Computed values

Q: What does ωB97M-V/SMD//B3LYP-D4 give for water attack on cluster-modeled SiO₂ (SiF₃-OSiH₃) with Si-O bond rupture in aqueous solution (pure water, 4 explicit water molecules added, via the associative pathway) (remark: this method missed its lab check; the change with temperature is unreliable)?
A: The overall free-energy barrier ΔG‡ (80 °C, largest climb from the reactants or any earlier minimum) is 41.8 kJ/mol, the decadic logarithm of the Eyring–Polanyi rate per bond in s⁻¹ at 80 °C in neat water is 6.7, the overall free-energy barrier ΔG‡ (160 °C, largest climb from the reactants or any earlier minimum) is 55.5 kJ/mol and the decadic logarithm of the Eyring–Polanyi rate per bond in s⁻¹ at 160 °C in neat water is 6.3.

Q: What does ωB97M-V/SMD//B3LYP-D4 give for the aqueous cleavage of the Si-O bond of Si(OH)3-OB(OH)3⁻ (a cluster model of borosilicate glass) by F⁻ with NH4⁺ (3 extra explicit H2O, [preassociated etchant] = 1 M, associative mechanism) (remark: this method missed its lab check; the change with temperature is unreliable)?
A: The overall free-energy barrier ΔG‡ (80 °C, largest climb from the reactants or any earlier minimum) is 56.6 kJ/mol and the log10 of the per-bond transition state theory rate in s⁻¹ at 80 °C with 1 M preformed etchant complex is 4.5.

Task: estimate the ωB97M-V/SMD//B3LYP-D4 result for the aqueous cleavage of the Si-Si bond of SiH2(SiH3)-SiH3 (a cluster model of silicon) by OH⁻ (1 further explicit water, etchant at 1 mol/L, associative path) (remark: this method missed its lab check; the change with temperature is unreliable; the vibrations don't confirm a saddle; with so few waters the barrier may be far off).
Answer: overall free-energy barrier ΔG‡ (80 °C, largest climb from the reactants or any earlier minimum) 40.7 kJ/mol and log₁₀(k_TST/s⁻¹) per bond (80 °C, [etchant] = 1 M) 6.8

Q: What does ωB97M-V/SMD//B3LYP-D4 give for the aqueous cleavage of the W-O bond of WO2(OH)-OWO2OH (a cluster model of WO3) by water (1 further explicit water, in pure water, hydrolysis) (remark: this method missed its lab check; the change with temperature is unreliable; the metal has fewer neighbors than in many solids, so may react far more easily than its film; the metal may hold too few waters; ωB97M-V's barriers on metals are below measured ones; forms with a further bridge, which can be much lower, were left out)?
A: The overall free-energy barrier ΔG‡ (80 °C, largest climb from the reactants or any earlier minimum) is 35.4 kJ/mol, the decadic logarithm of the Eyring–Polanyi rate per bond in s⁻¹ at 80 °C in neat water is 7.6, the overall free-energy barrier ΔG‡ (160 °C, largest climb from the reactants or any earlier minimum) is 37.5 kJ/mol and the decadic logarithm of the Eyring–Polanyi rate per bond in s⁻¹ at 160 °C in neat water is 8.4.

Q: What does ωB97M-V/SMD//B3LYP-D4 give for Si–N bond cleavage in SiF₃-N(CH₃)SiH₃ (a cluster model of SiCN) by OH⁻ in aqueous solution (microsolvated by 3 extra waters, 1 mol/L etchant, associative route) (remark: this method missed its lab check; the change with temperature is unreliable; ωB97M-V's Si-N barriers are far below those from measured etch rates)?
A: The overall free-energy barrier ΔG‡ (80 °C, largest climb from the reactants or any earlier minimum) is 49.2 kJ/mol and the log₁₀(k_TST/s⁻¹) per bond (80 °C, [etchant] = 1 M) is 5.6.

Task: estimate the ωB97M-V/SMD//B3LYP-D4 result for In–O bond cleavage in InF₂(H₂O)-OIn(OH)₂(H₂O) (a cluster model of In₂O₃) by HCl in aqueous solution (pathway with the new ligand coordinating to the metal first, 3 additional explicit waters, preformed etchant complex at 1 mol/L) (remark: this method missed its lab check; the change with temperature is unreliable; the metal has fewer neighbors than in many solids, so may react far more easily than its film; the metal may hold too few waters; ωB97M-V's barriers on metals are below measured ones; forms with a further bridge, which can be much lower, were left out).
Answer: overall free-energy barrier ΔG‡ (80 °C, largest climb from the reactants or any earlier minimum) 40.1 kJ/mol and log10 of the per-bond transition state theory rate in s⁻¹ at 80 °C with 1 M preformed etchant complex 6.9

Q: What does ωB97M-V/SMD//B3LYP-D4 give for Ta–O bond cleavage in TaO(OH)₂-OTaO(OH)₂ (a cluster model of Ta₂O₅) by HF in aqueous solution (with 6 extra explicit water molecules and 1 M etchant, route where the new group first attaches to the metal) (remark: this method missed its lab check; the change with temperature is unreliable; the metal has fewer neighbors than in many solids, so may react far more easily than its film; the metal may hold too few waters; ωB97M-V's barriers on metals are below measured ones; forms with a further bridge, which can be much lower, were left out)?
A: The overall free-energy barrier ΔG‡ (80 °C, largest climb from the reactants or any earlier minimum) is 62.4 kJ/mol and the log₁₀(k_TST/s⁻¹) per bond (80 °C, [etchant] = 1 M) is 3.6.

Task: estimate the ωB97M-V/SMD//B3LYP-D4 result for Ge–Ge bond scission in GeH(GeH₃)₂-GeH₃ (Ge cluster model) by aqueous OH⁻ in the presence of N(CH₃)₄⁺ (3 extra explicit H2O, [preassociated etchant] = 1 M, direct route, no adduct) (remark: this method missed its lab check; the change with temperature is unreliable; ωB97M-V's barriers for Ge and SiGe are far above those from measured etch rates).
Answer: overall free-energy barrier ΔG‡ (80 °C, largest climb from the reactants or any earlier minimum) 114.2 kJ/mol and log10 of the per-bond transition state theory rate in s⁻¹ at 80 °C with 1 M preformed etchant complex -4.0